Calculated properties

compound, space group, case, theory, remark, substitution energy E_sub [eV]
Sb2Se2Te, R3m, "Pb replacing Sb (next to 6 Se), 1-in-14 replacement", DFT-LDA, doubtful: it includes the strain energy of another functional's geometry, -0.13
Mg2BeCdS4, R3m, "Ag replacing Cd (site 1 of 2), 1-in-6 replacement", GGA-PBEsol, -, 1.78
CdHg4Zn2Te7, Imm2, "Bi replacing Te (site 3 of 7), 1-in-14 replacement", r2SCAN+D3(BJ)-ATM, -, 1.56
VIr2Al8, Immm, "Ge replacing Al (next to 7 Al, 3 Ir and 1 V), 1-in-32 replacement", r2SCAN-L, doubtful: it includes the strain energy of another functional's geometry, 0.99
Pb3Hf2SnO9, P3m1, "P replacing O (site 2 of 3), 1-in-18 replacement", MACE-MPA-0+D3(BJ) (machine-learned potential), -, 5.30
AuNiBi, F-43m, "Zn substituting for Ni, 1 in 8", HSE06 hybrid DFT, doubtful: it includes the strain energy of another functional's geometry, -0.03
Hf2Ta3VC6, P3m1, "Ti replacing Hf (site 2 of 2), 1-in-8 replacement", r2SCAN meta-GGA, -, 0.11
La3SnO, R-3m, "N substituting for O, 1 in 7", r2SCAN meta-GGA, -, 2.53
orthorhombic Cu2ZnSiS4, -, "Cd replacing Si, 1-in-4 replacement", optB88-vdW, doubtful: it includes the strain energy of another functional's geometry, 1.49
YB4, P4/mbm, "N replacing B (site 1 of 3), 1-in-32 replacement", GGA-PBEsol, -, 2.11
Ca2CoC2N2, C2/c, "Cu substituting for Co, 1 in 4", DFT-LDA, doubtful: it includes the strain energy of another functional's geometry, 1.82
Ra2TeF2, I4/mmm, "Sb replacing Te, 1-in-5 replacement", r2SCAN+D3(BJ)-ATM, doubtful: the cell's symmetry or starting geometry may have kept it from a lower structure, 2.65
Zr2BiAs, P6_3/mmc, "Cd replacing Bi, 1-in-8 replacement", HSE06 hybrid DFT, -, 1.93
USi3, Pm-3m, "Sr substituting for U, 1 in 8", r2SCAN+SOC, doubtful: it includes the strain energy of another functional's geometry, 2.87
CoAg2Al2, I4mm, "Ga substituting for Al (12-fold site), 1 in 10", PET-OMat-S (machine-learned potential), -, 0.27
CmSe2, P4/nmm, "As replacing Se (8-fold site), 1-in-16 replacement", DFT-LDA, doubtful: it includes the strain energy of another functional's geometry, 0.19